When the elementary step NiCl2* → NiCl* + Cl* on δ-phase Ni2Si(100) in the b < a < c axis setting (Ni termination) with H pre-adsorbed at 11.5 per nm² (simulation cell of 1.05 nm² in the surface plane) is calculated with rev-vdW-DF2 (remark: this method missed its lab check on clean surfaces' barriers; the layer rearranges into a higher form than its reference, and a lower one may exist), the ETS − E(separately adsorbed products) is 0.97 eV. We ran RPBE//rev-vdW-DF2 on the dissociation of adsorbed H2 into 2 adsorbed H on Al-terminated Al3Ta(110) precovered with I at 6.5 atoms/nm² (simulation cell of 1.4 nm² in the surface plane) (remark: the surface itself rearranges; the layer rearranges into a lower form than its reference; the layer has a lower arrangement that the search missed; the layer rearranges into a higher form than its reference, and a lower one may exist; the saddle is mainly another motion than the bond's breaking) and found that its ETS − E(separately adsorbed products) is 0.95 eV. We ran RPBE//rev-vdW-DF2 on SiH2Cl2(a) → SiHCl2(a) + H(a) on Si-terminated CoSi2(111) predosed to a coverage of 9.0 Cl atoms/nm² (simulation cell of 1.12 nm² in the surface plane) (remark: the surface itself rearranges; the layer rearranges into a higher form than its reference, and a lower one may exist; may include a further rebuilding of the surface; a lower path may have been missed) and found that its ETS − E(separately adsorbed products) is 0.82 eV and its energy of the activated complex relative to the reactant in the gas phase is 3.50 eV. When the formation of CH3* and SiH3* from SiH3CH3* on the Si-terminated (10-12) face of NbSi2 precoated with silicon at 13.7 at./nm² (simulation cell of 1.53 nm² in the surface plane) is calculated with optB88-vdW//rev-vdW-DF2 (remark: the same calculation in rev-vdW-DF2 missed its lab check on clean surfaces' barriers; the surface itself rearranges; the layer rearranges into a higher form than its reference, and a lower one may exist; the layer has a lower arrangement that the search missed), the ETS − E(separately adsorbed products) is 2.69 eV. When NH3* → NH2* + H* on Mo(321) precovered with 3.0 (CH3)3CN/nm² (simulation cell of 1.67 nm² in the surface plane) is calculated with optB88-vdW//rev-vdW-DF2 (remark: the same calculation in rev-vdW-DF2 missed its lab check on clean surfaces' barriers; the layer has a lower arrangement that the search missed; counts from the reactant's rearranged layer; the top may be too high, as its layer is in a higher form than the reactant's; the search may have missed a lower arrangement of the layer), the ETS − E(separately adsorbed products) is 2.18 eV. When the elementary step SiH4(ads) + I(ads) → SiH3(ads) + HI(ads) on Si-terminated Mo3Si(110) at a precoverage of 5.9 I nm⁻² (simulation cell of 1.35 nm² in the surface plane) is calculated with RPBE//rev-vdW-DF2 (remark: an adsorbed state may be short-lived), the ETS − E(separately adsorbed products) is 1.36 eV. When SiH3CH3* → CH3* + SiH3* on the Co/Si-terminated CoSi(100) surface with 0.6 iPr-dad nm⁻² preadsorbed (1.56 nm² cell, iPr-dad: 1,4-diisopropyl-1,4-diazabutadiene) is calculated with rev-vdW-DF2 (remark: this method missed its lab check on clean surfaces' barriers; the barrier may be too high, as the path starts above the reactants' lowest state), the ETS − E(separately adsorbed products) is 1.45 eV and the energy of the activated complex relative to the reactant in the gas phase is -0.03 eV. We ran RPBE//rev-vdW-DF2 on the reaction Ni(dmap)2* → Ni(dmap)* + dmap* on Ni/Si-terminated NiSi(111) precovered with 10.4 O per nm² (1.54 nm² cell, dmap: 1-dimethylamino-2-propoxide) (remark: the surface itself rearranges; the layer rearranges into a lower form than its reference; the layer has a lower arrangement that the search missed; the barrier may be far too high, as the path may not begin at the reactant's lowest pose; counts from the reactant's rearranged layer; the top may be too high, as its layer is in a higher form than the reactant's; may include a further rebuilding of the surface; a lower path may have been missed) and found that its ETS − E(separately adsorbed products) is 4.63 eV.